DFT results

- VNbO5 (Pmn21, No. 31), (100) slab, film thickness 5.6 Å: PBE ionization energy 7.25 eV